Simulation summary

At the PBEsol level, a (110) film of Sr₂Cu (about 8 Å thick, with magnesium in place of the outermost copper) shows an average nearest-neighbor distance ⟨dNN⟩ of 3.309 Å, a z_max − z_min of the atomic positions of 5.964 Å and a nearest-neighbour separation between a substitutional atom and the host film of 3.345 Å.
According to r2SCAN, the (001) surface of YNi4Sn6 in I-42m (9.3 Å film) has an average nearest-neighbor distance ⟨dNN⟩ of 2.588 Å, a slab thickness between the outermost nuclei of 8.919 Å and a min. internuclear distance of 2.459 Å.
According to HSE06, the (11-20) surface of SrCaNI in R-3m (3.9 Å film) has an average nearest-neighbor distance ⟨dNN⟩ of 2.554 Å, a slab thickness between the outermost nuclei of 3.001 Å and a min. internuclear distance of 2.228 Å.
At the HSE06 level, the (100) tetragonal Tl₂MnSiSe₄ surface in I4̄2m, No. 121 (4.0 Å thick layer) (remark: not the ground state) shows an average nearest-neighbor distance ⟨dNN⟩ of 2.581 Å, a slab thickness between the outermost nuclei of 2.448 Å and a min. internuclear distance of 2.299 Å.
At the PBEsol level, a (001) film of LuSn₂ (about 8 Å thick, with scandium in place of the outermost lutetium) shows an average nearest-neighbor distance ⟨dNN⟩ of 2.978 Å, a z_max − z_min of the atomic positions of 6.631 Å and a nearest-neighbour separation between a substitutional atom and the host film of 2.946 Å.
According to PBEsol, the (010) surface of Au3In2Sn in P21/m (3.8 Å film) has an average nearest-neighbor distance ⟨dNN⟩ of 2.717 Å, a slab thickness between the outermost nuclei of 2.916 Å and a min. internuclear distance of 2.666 Å.
According to r2SCAN, the (100) surface of CaRuIrSi2 in I-4m2 (8.2 Å film) has an average nearest-neighbor distance ⟨dNN⟩ of 2.495 Å, a slab thickness between the outermost nuclei of 6.404 Å and a min. internuclear distance of 2.323 Å.
At the PBEsol level, a (110) film of TiTa₂Ru₄Al (about 9 Å thick, with iridium in place of the outermost aluminum) shows an average nearest-neighbor distance ⟨dNN⟩ of 2.578 Å, a z_max − z_min of the atomic positions of 6.742 Å and a nearest-neighbour separation between a substitutional atom and the host film of 2.609 Å.
At the r2SCAN level, the (112̄0) rhombohedral Pt₃Ni₄ surface in R3m, No. 160 (5.3 Å thick layer) shows an average nearest-neighbor distance ⟨dNN⟩ of 2.459 Å, a slab thickness between the outermost nuclei of 4.074 Å and a min. internuclear distance of 2.348 Å.
According to r2SCAN, the (010) surface of Ba4SbI5 in C2/m (10.1 Å film) has an average nearest-neighbor distance ⟨dNN⟩ of 3.406 Å, a slab thickness between the outermost nuclei of 8.320 Å and a min. internuclear distance of 3.289 Å.
According to r2SCAN, the (010) monoclinic LaMoO₄ surface in C2/c, No. 15 (17.2 Å thick layer) has an average nearest-neighbor distance ⟨dNN⟩ of 1.949 Å, a slab thickness between the outermost nuclei of 16.55 Å and a min. internuclear distance of 1.740 Å.
According to PBEsol, the (112̄0) hexagonal AuInBi surface in P6₃mc, No. 186 (9.0 Å thick layer) has an average nearest-neighbor distance ⟨dNN⟩ of 2.800 Å, a slab thickness between the outermost nuclei of 6.077 Å and a min. internuclear distance of 2.771 Å.
At the r2SCAN level, the (110) tetragonal WPt₄ surface in I4/m, No. 87 (13.2 Å thick layer) shows an average nearest-neighbor distance ⟨dNN⟩ of 2.690 Å, a slab thickness between the outermost nuclei of 12.03 Å and a min. internuclear distance of 2.647 Å.
At the r2SCAN level, the (100) tetragonal V₃B₂ surface in P4/mbm, No. 127 (11.4 Å thick layer) shows an average nearest-neighbor distance ⟨dNN⟩ of 2.042 Å, a slab thickness between the outermost nuclei of 10.30 Å and a min. internuclear distance of 1.727 Å.
At the r2SCAN level, the (100) orthorhombic NbCo₅ surface in Cmmm, No. 65 (5.3 Å thick layer) shows an average nearest-neighbor distance ⟨dNN⟩ of 2.471 Å, a slab thickness between the outermost nuclei of 3.804 Å and a min. internuclear distance of 2.370 Å.
According to HSE06, the (010) monoclinic In₃GaPAs₃ surface in Cm, No. 8 (10.5 Å thick layer) has an average nearest-neighbor distance ⟨dNN⟩ of 2.503 Å, a slab thickness between the outermost nuclei of 9.140 Å and a min. internuclear distance of 2.334 Å.
According to r2SCAN, the (100) orthorhombic Au₃In₄Sb₂ surface in Immm, No. 71 (9.3 Å thick layer) has an average nearest-neighbor distance ⟨dNN⟩ of 2.831 Å, a slab thickness between the outermost nuclei of 8.037 Å and a min. internuclear distance of 2.757 Å.
At the r2SCAN level, the (110) tetragonal Ta₅W surface in P4/mmm, No. 123 (9.2 Å thick layer) shows an average nearest-neighbor distance ⟨dNN⟩ of 2.726 Å, a slab thickness between the outermost nuclei of 6.762 Å and a min. internuclear distance of 2.684 Å.
At the PBEsol level, the (11-20) surface of CsLiHgF6 in P312 (10.9 Å film) shows an average nearest-neighbor distance ⟨dNN⟩ of 2.005 Å, a slab thickness between the outermost nuclei of 11.26 Å and a min. internuclear distance of 1.774 Å.
At the HSE06+D3 level, a sheet of triclinic ZnAs₂F₁₂ in P1̄, No. 2 (2-layer slab) shows an average nearest-neighbor distance ⟨dNN⟩ of 1.761 Å, a z_max − z_min of the atomic positions of 15.22 Å and a mean layer spacing of 8.344 Å.
At the HSE06 level, the (0001) rhombohedral LaLuO₃ surface in R3̄, No. 148 (10.2 Å thick layer) shows an average nearest-neighbor distance ⟨dNN⟩ of 2.226 Å, a slab thickness between the outermost nuclei of 9.077 Å and a min. internuclear distance of 2.171 Å.
At the r2SCAN level, the (010) orthorhombic SrAu₂AgGe surface in Imm2, No. 44 (9.0 Å thick layer) shows an average nearest-neighbor distance ⟨dNN⟩ of 2.703 Å, a slab thickness between the outermost nuclei of 7.842 Å and a min. internuclear distance of 2.489 Å.
According to r2SCAN, the (101) tetragonal Ti₂Co₂Pd surface in P4/mbm, No. 127 (9.3 Å thick layer) has an average nearest-neighbor distance ⟨dNN⟩ of 2.393 Å, a slab thickness between the outermost nuclei of 8.629 Å and a min. internuclear distance of 2.231 Å.
At the r2SCAN level, the (101̄1) hexagonal HfNi₆Si₆ surface in P6/mmm, No. 191 (7.4 Å thick layer) shows an average nearest-neighbor distance ⟨dNN⟩ of 2.336 Å, a slab thickness between the outermost nuclei of 5.902 Å and a min. internuclear distance of 2.252 Å.
According to PBEsol, a (001) film of Ni2AuCu8 (about 11 Å thick (on the ordered crystal's own axes), with Pt for the outermost Cu) has an average nearest-neighbor distance ⟨dNN⟩ of 2.460 Å, a z_max − z_min of the atomic positions of 10.63 Å and a nearest-neighbour separation between a substitutional atom and the host film of 2.527 Å.
At the PBEsol level, a (100) film of Ni₂InSn₂ (film thickness ca. 9 Å, Miller indices {100} in the underlying tetragonal lattice, Sb substitution at the outermost Sn positions) shows an average nearest-neighbor distance ⟨dNN⟩ of 2.583 Å, a z_max − z_min of the atomic positions of 7.014 Å and a nearest-neighbour separation between a substitutional atom and the host film of 2.596 Å.
At the r2SCAN level, the (100) tetragonal Ti₅AlPb₂ surface in I4/mcm, No. 140 (10.6 Å thick layer) shows an average nearest-neighbor distance ⟨dNN⟩ of 2.703 Å, a slab thickness between the outermost nuclei of 9.259 Å and a min. internuclear distance of 2.607 Å.
According to r2SCAN+D3(BJ), a sheet of rhombohedral CuO₂ in R3̄m, No. 166 (2-layer slab) has an average nearest-neighbor distance ⟨dNN⟩ of 1.915 Å, a z_max − z_min of the atomic positions of 5.830 Å and a mean layer spacing of 3.961 Å.
According to r2SCAN, the (100) tetragonal ZrRuPdGa surface in I4̄m2, No. 119 (6.3 Å thick layer) has an average nearest-neighbor distance ⟨dNN⟩ of 2.654 Å, a slab thickness between the outermost nuclei of 4.429 Å and a min. internuclear distance of 2.601 Å.
At the r2SCAN level, the (11-20) surface of IrB3 in P-6m2 (4.4 Å film) shows an average nearest-neighbor distance ⟨dNN⟩ of 1.771 Å, a slab thickness between the outermost nuclei of 2.837 Å and a min. internuclear distance of 1.603 Å.
According to PBEsol, the (100) orthorhombic TiPd martensite surface (11.3 Å thick layer) has an average nearest-neighbor distance ⟨dNN⟩ of 2.654 Å, a slab thickness between the outermost nuclei of 8.987 Å and a min. internuclear distance of 2.617 Å.
According to HSE06, the (001) orthorhombic Rb₂TlBr₃ surface in Immm, No. 71 (14.3 Å thick layer) has an average nearest-neighbor distance ⟨dNN⟩ of 3.358 Å, a slab thickness between the outermost nuclei of 12.01 Å and a min. internuclear distance of 3.309 Å.